According to ωB97M-V//r2SCAN+rVV10, tetrakis(dimethylamido)hafnium adsorbed on a full inhibitor layer of butanoic acid (bound by nPrCOOH + OH* → C4H7O2* + H2O; 5.0 per nm²) on amorphous HfO2 with 6.7 OH per nm² (1.19 nm² cell) (remark: not checked against measurements; one patch of a glass that a learned potential made) has an adsorption energy for molecular (undissociated) adsorption, negative if favourable of -0.81 eV.
According to transition-state theory on optB88-vdW//r2SCAN+rVV10, the reaction Y(MeCp)3 → Y(MeCp)2* + MeCp* (Y(MeCp)3 = tris(methylcyclopentadienyl)yttrium) at a full inhibitor layer of butanethiol (bound by BuSH → C4H9S* + ½ H2; 5.6 per nm²), less one molecule per cell, on TiN (100), bare (cell footprint 1.78 nm², gas pressure set to 10 Pa) (remark: not checked against measurements; a surface atom is drawn up, over an unknown barrier; from a constrained structure, not a true saddle; its electronic state is in doubt; the reference layer relaxed to a lower form; with estimated vibrations) has a decadic logarithm of the rate coefficient in s⁻¹ for reaction out of the adsorbed state at 250 °C of -61.8.
According to rev-vdW-DF2//r2SCAN+rVV10, the reaction O-H* + Ta(NtBu)(NMe2)3 → O-Ta(NtBu)(NMe2)2* + HNMe2 (Ta(NtBu)(NMe2)3 = (tert-butylimido)tris(dimethylamido)tantalum) at a full inhibitor layer of (dimethylamino)trimethylsilane (bound by SiMe3(NMe2) + H* → SiC3H9* + C2H7N; 2.8 per nm²) on amorphous SiO2 with 4.1 OH per nm² (1.45 nm² cell) (remark: not checked against measurements; from a constrained structure, not a true saddle; one patch of a glass that a learned potential made; the slab has a lower form) has a transition-state energy relative to the separated reactants of 1.59 eV, an Ea from the adsorbed state of 2.18 eV and a shift of the transition-state energy by the inhibitor, inhibited less uninhibited surface, each at its best site of 2.79 eV.
According to rev-vdW-DF2//r2SCAN+rVV10, the reaction Ru(tmm)(CO)3 → Ru(tmm)(CO)2* + CO* (Ru(tmm)(CO)3 = tricarbonyl(trimethylenemethane)ruthenium) at a full inhibitor layer of (dimethylamino)dimethyl(octyl)silane (bound by SiMe2(nOct)(NMe2) → SiC12H28N* + ½ H2; 1.9 per nm²) on clean (0001) surface of ruthenium (in-plane cell area 1.57 nm²) (remark: not checked against measurements) has a ΔE_rxn (separated reactants → adsorbed products) of -2.23 eV.